Computed values

1. amorphous Ga-Zn oxide (Ga:Zn = 5:1), O atom (bonded to 2 Ga and 2 Zn; 3.68 Å from the defect) at interstitial H (charge -1; as a hydroxyl; nearest metals Ga at 2.3 Å, Ga at 2.6 Å, Ga at 2.7 Å, Zn at 3.0 Å and Ga at 3.2 Å): HSE06 on r2SCAN geometries (remark: such values missed their lab check; a learned potential made the glass; metals trap two of the electrons; includes a lasting rearrangement of the glass) C_Q(¹⁷O) -3.23 MHz
2. β-Ga2O3 (C2/m), Be on Ga's site next to Hf on Ga's site, charge 0, on the Ga site with 6 O at 1.94 to 2.08 Å and the Ga site with 4 O at 1.84 to 1.87 Å, atom: Be with 4 O at 1.63 to 1.74 Å, part of the defect: HSE06 ΔSCF on r2SCAN geometries (remark: such values missed their lab check, which had only other elements) Be 1s binding energy minus that of beryllium substituting for gallium in charge state -1 0.47 eV
3. (101) surface of α-cristobalite SiO2 with 4.9 Q³ silanols/nm², loss peak (mostly the O-H stretch of OH bonded to Si) in the infrared difference spectrum (after less before, reacting groups only, field normal to the surface, 20 cm-1 line width) of the step O-SiMe3* + ZrCl4 → O-ZrCl3* + SiMe3Cl (earlier: SiMe3(NMe2) binds at O-H and loses NMe2 as HNMe2), cell covering 1.6 square nanometres: r2SCAN+rVV10 (remark: not checked against measurements; the product may have lower forms) per-cell reduction in infrared intensity IIR, from peak height as a single-line equivalent 1.1 km/mol
4. gas-phase ion-pair formation e⁻ + Ni(CO)2(NCMe) → Ni(CO)2⁻ + MeCN⁺ + e⁻, NCMe: acetonitrile: CCSD(T)//ωB97X-D3(BJ) (remark: not checked against measurements; some of this molecule's thresholds have a large triples correction; spin-contaminated) thermodynamic threshold energy at 0 K 12.86 eV
5. Ni3Al (No. 221), bound P–vacancy pair, with the vacancy on the Al site,, relative to the defect-free crystal, P adjacent to 12 Ni, PH3 as P source and H2 as by-product, pure Al as reservoir for the removed Al: PBEsol on rescaled r2SCAN geometries (remark: not checked against measurements; run without spin, though r2SCAN would give the crystal moments) energy of solution ΔE_sol (ZPE not included) 0.15 eV, solution energy with zero-point vibrational energy (ZPVE) evaluated at the r2SCAN level -0.06 eV
6. fully strained Si0.5Ge0.5 on Si(001), Si atom (bonded to 3 Si at 2.36 to 2.47 Å; 2.1 Å from the defect's centre; 0.6 Å into the Si0.5Ge0.5 from the interface) at a Si vacancy (charge 0; 2.1 Å into the Si0.5Ge0.5 from the interface) in a stack: HSE (remark: one small model of the interface) ground-state Si partial charge from intrinsic atomic orbitals -0.01 e
7. gaseous MoCpH2, name: (cyclopentadienyl)dihydridomolybdenum: binary-encounter-Bethe (BEB) theory on G0W0 levels//ωB97X-D3(BJ) (remark: not checked against measurements) total electron-impact ionization cross section Q_ion(8 eV) 0.0148 Å², total electron-impact ionization cross section Q_ion(10 eV) 0.615 Å², total electron-impact ionization cross section Q_ion(12 eV) 2.11 Å², total electron-impact ionization cross section Q_ion(15 eV) 4.51 Å², total electron-impact ionization cross section Q_ion(20 eV) 8.59 Å², total electron-impact ionization cross section Q_ion(30 eV) 14.1 Å²
8. INT2, acid hydrolysis of the Si–O bond of cluster Si(OH)2F–OSi(OH)3 (models SiO2) with H3O⁺ in water, 4 further explicit waters, etchant at 1 mol/L, associative path; at this point: adduct: ωB97M-V/SMD//B3LYP-D4 Wiberg bond index of the Si–O bond to the leaving group 0.55, central Si atomic charge (IAO) 1.93 e, net atomic charge of the leaving O from IAO population analysis -1.05 e
9. cleavage of the Si–O bond in the Sn silicate model cluster SiF3-OSn(OH)3 by aqueous HF in the presence of H3O⁺, microsolvated by 3 additional H2O, c(preassociated etchant) = 1 mol/L, associative path: r2SCAN-D4/SMD//B3LYP-D4 (remark: this method missed its lab check; the change with temperature is unreliable; the metal has fewer neighbors than in many solids, so may react far more easily than its film; the metal may hold too few waters; forms with a further bridge, which can be much lower, were left out) log10 of the pseudo-first-order Eyring rate constant per bond in s⁻¹ at 80 °C and 1 mol/L preassociated etchant 8.3
10. pristine (0001) facet of Ru, ordered monolayer of the carboxylic acid C19H38O2 (R-COOH → RCOO* + ½ H2, R = octadecyl), 3.97 molecules/nm², 1 per cell: optB88-vdW on rev-vdW-DF2 geometries (remark: not checked against measurements; noisy by about 0.05 eV) surface work function prior to functionalisation 5.32 eV
11. the reaction Al(CH3)2Cl* → Al(CH3)Cl* + CH3* on Al-terminated Al3Ta(110) precovered with 7.2 Br per nm², 1.4 nm² cell: harmonic transition-state theory on RPBE//rev-vdW-DF2 (remark: the surface itself rearranges; the layer rearranges into a lower form than its reference; the barrier may be far too high, as the path may not begin at the reactant's lowest pose; counts from the reactant's rearranged layer; the top may be too high, as its layer is in a higher form than the reactant's; may include a further rebuilding of the surface; may be too fast, as any rise to the separated fragments isn't counted; the reactant is unbound in this method, so this means little) log10 of the rate constant of the forward reaction in s⁻¹ at 200 °C -2.3, log10 of the rate constant of the forward reaction in s⁻¹ at 300 °C 0.3, log10 of the rate constant of the forward reaction in s⁻¹ at 400 °C 2.1
12. surface reaction Si2Cl6(ads) → 2 SiCl3(ads) on Si-terminated Mo3Si(110) with 3.0 CO per nm² coadsorbed, 1.35 nm² of surface per periodic cell: optB88-vdW//rev-vdW-DF2 (remark: the same calculation in rev-vdW-DF2 missed its lab check on clean surfaces' barriers; any barrier to entering the layer is left out; DFT didn't follow the whole path) saddle-point energy with respect to the gaseous reactant -0.27 eV
13. amorphous silicon nitride with excess silicon and 13 at.% incorporated H (SiN:H, simulated as Si52N56H16), reaction Si-H + NH3 → Si-NH2 + H2 of one molecule with one Si-H bond, for one typical 1.49 Å Si–H bond, with the attacked Si bonded to 1 H, 2 N and 1 Si, and the leaving H to 1 Si: r2SCAN+rVV10 (remark: barely checked against measurements; the glass is a bond-switching model; probably about 0.2 eV too low, to judge by coupled cluster on molecules; a higher saddle may lie on the way) transition state energy ETS (referenced to the free gas and pristine glass) 1.44 eV, activation energy Ea from the lowest-energy pre-reaction state at the bond 0.49 eV
14. amorphous multicomponent oxide with In, Ga and Zn cations in a mole ratio of 1:2:1, Zn atom (bonded to 5 O; to 4 O without the defect; 3.91 Å from the defect) at an O vacancy (charge +2; the missing O was bonded to 2 Ga and 2 Zn; nearest metals Ga at 2.1 Å, Zn at 2.2 Å, Zn at 2.5 Å, Ga at 2.6 Å and Ga at 3.4 Å): r²SCAN (remark: not checked against measurements; a learned potential made the glass; without the cell's charged background, about 0.2 eV higher per unit of positive charge; with the core hole its sign may differ) initial-state zinc 1s core-electron binding energy minus its mean value in the film without defects 0.39 eV, ΔEB(Zn 1s, initial state) with respect to the same site in the defect-free cell 0.26 eV
15. transition state in the aqueous oxidation of the Ge-H bond of Ge(GeH3)3-H (a cluster model of germanium) by peracetic acid with HF, 3 further explicit waters, etchant at 1 mol/L, its parts already together, one-step oxidation; at this point: Ge-O forms, H-O forms, Ge-H breaks and O-O breaks: B3LYP-D4/C-PCM Ge(central)–H(leaving) bond length 1.629 Å, magnitude of the unstable-mode frequency 761 cm^-1, r(Ge–O, forming) 3.024 Å, angle of the bond being formed to the leaving-group bond 8 degrees
16. SiO2 on Si(111) (model 2), Si dangling bond (backed by three O) (charge 0; spin moment 1 μB; 1.2 Å into the amorphous SiO2 from the interface; nearest its centre are Si at 0.0 Å, O at 1.6 Å and O at 1.6 Å) in a stack: PBEsol on HSE06 geometries (remark: atoms' shifts narrowly missed their lab check; one small model of the interface) defect-induced initial-state ΔEB(O 1s) for one atom at a distance of 3.1 Å from the defect center 0.04 eV, defect-induced initial-state ΔEB(Si 2p) for one atom at a distance of 3.2 Å from the defect center 0.02 eV, defect-induced initial-state ΔEB(O 1s) for one atom at a distance of 3.4 Å from the defect center -0.01 eV, defect-induced initial-state ΔEB(O 1s) for one atom at a distance of 3.5 Å from the defect center 0.00 eV, defect-induced initial-state ΔEB(Si 2p) for one atom at a distance of 3.6 Å from the defect center 0.01 eV, defect-induced initial-state ΔEB(O 1s) for one atom at a distance of 3.7 Å from the defect center 0.01 eV
17. rearranged form of fluorinated α-Al2O3(1-102), with terminal F and bridging F, after replacing 0.8 O per nm² by 2 F each, simulation cell with a 1.22 nm² cross-section parallel to the surface: r2SCAN+rVV10 (remark: a rebuilt layer, which a real surface needn't reach; from a provisional projection) mean ICOHP before surface modification of the Al–F and Al–O backbonds that stay unbroken (surface Al that binds 1 of the added F atoms) -5.13 eV, ICOHP averaged over the intact back bonds from surface Al carrying 1 added F to its F and O neighbors, after modification -4.70 eV
18. solution-phase Si-Si bond oxidation of SiH2(OH)-SiH3 (Si cluster model, oxidizer: H2SO5, solvent: water), +3 explicit H2O, [preassociated etchant] = 1 M, stepwise oxidation: PBE0-D3(BJ)/SMD//B3LYP-D4 (remark: this method missed its lab check) Gibbs free energy of association of the separated reactants into the reactant complex at 25 °C 11.3 kJ mol⁻¹, free energy of TS1 (Si–O formation with H transfer) relative to the isolated reactants at 25 °C 59.6 kJ mol⁻¹, free energy ΔG of the reaction intermediate referenced to infinitely separated reactants (adduct, 25 °C) 46.5 kJ mol⁻¹, Gibbs free energy change from the free reactants to the second transition state (Si–O bond forms as the Si–Si and O–O bonds break, with 2 hydrogen transfers) at 25 °C 71.8 kJ mol⁻¹, Gibbs free energy of the product complex relative to the separated reactants at 25 °C -505.2 kJ mol⁻¹
19. bare Ir(111), O atom (in C5H7O2; bonded to C, and to Ir of the surface; O-C 1.25 Å, O-surface Ir 2.14 Å) of the adsorbed product of the step Cu(acac)2 → Cu(acac)* + acac*, coverage 0.98 per nm²: r2SCAN on r2SCAN+rVV10 geometries (remark: the product may have lower forms) ground-state partial charge on O from Bader analysis -1.12 e, q_Bader(O) with the core hole (hole charge included) -0.73 e, extra electrons in the adsorbate's Bader volumes with the core hole relative to the ground state (overestimate of charge transfer) 0.75
20. H/Ge(111) at 1 ML coverage (one H atop each surface Ge), band of the Ge-H stretch of GeH bonded to three Ge (4 modes per cell) at the reacting site after the step Ge-H* + Hf(NMe2)4 → Ge-Hf(NMe2)3* + HNMe2, cell covering 1.2 square nanometres: rev-vdW-DF2 (remark: not checked against measurements; the product may have lower forms) IR intensity per cell from the dynamic dipole normal to the surface 85 km/mol
21. gaseous iPr-fmd, name: the neutral radical of the N,N'-diisopropylformamidinato ligand: G0W0@ωB97X-D3(BJ)//ωB97X-D3(BJ) (remark: not checked against measurements) IE of occupied level 19, numbered from the top with degenerate levels merged 18.0 eV, IE of occupied level 20, numbered from the top with degenerate levels merged 19.4 eV, IE of occupied level 21, numbered from the top with degenerate levels merged 20.3 eV, IE of occupied level 22, numbered from the top with degenerate levels merged 22.5 eV, IE of occupied level 23, numbered from the top with degenerate levels merged 23.9 eV, IE of occupied level 24, numbered from the top with degenerate levels merged 24.9 eV
22. rock salt ZnO with Li on 16.7% of the cation sites and Al on 16.7% of the cation sites, stress-free, one quasi-random Zn32Li8Al8O48 cell: r2SCAN+rVV10 (remark: not checked against measurements) cell length a 4.180 Å
23. ZrO2 on Al2O3 (both amorphous), Al atom (bonded to 4 O at 1.84 to 1.87 Å; 1.7 Å from the defect's centre; 2.7 Å into the amorphous Al2O3 from the interface) at an O vacancy (charge 0; 1.1 Å into the amorphous Al2O3 from the interface) in a stack: HSE06 ΔSCF (remark: atoms' shifts narrowly missed their lab check; one small model of the interface; the frozen core made Al's shifts 12% off in test molecules) Al 2p core-level shift relative to the same atom in the defect-free structure -0.93 eV
24. two-layer PtSSe-on-GaS stack in AbbA CbA order, S-Pt-Se from the bottom within PtSSe, atomic planes listed from the bottom, A/B/C for anions, layers strained to share one in-plane unit cell: rev-vdW-DF2 (remark: not checked against measurements; sensitive to the choice of valence shells) stacking energy relative to AbbA BaC -14.22 meV per unit cell, van der Waals gap (distance between facing atomic planes) 2.845 Å